Calculated properties

HfZrO4 in P-1, Co dopant on a Zr site, ordered alloy | DD-RSH-CAM (remark: this method missed its lab check) | highest stable charge: 1 e | lowest stable charge: -2 e